## tetragonal Ni3Co2Fe3(110) surface in P4mm, tetragonal, 3.4 Å film
r2SCAN results
electronic DOS in a window of about ±0.2 eV centered on the Fermi energy: 0.878 states/eV per atom
spin polarization P close to the Fermi level: -63.46 %
largest local spin magnetic moment μ_spin: 3.245 μB

## orthorhombic Al6CoRh2Ru3(001) surface in Immm, orthorhombic, 18.8 Å film
N12 results
electronic DOS in a window of about ±0.2 eV centered on the Fermi energy: 0.404 states/eV per atom